Within PBEsol on r2SCAN+rVV10 geometries, an isolated ZnO(11-20) slab of 10 cation planes built from the P6_3mc wurtzite phase (with 3 adsorbed H2O per face in a 29 Å² surface unit cell) (remark: not checked against measurements) is found to have an energy with respect to bulk wurtzite (P63mc) and gas-phase H2O at 0 K of -119.7 meV per cation.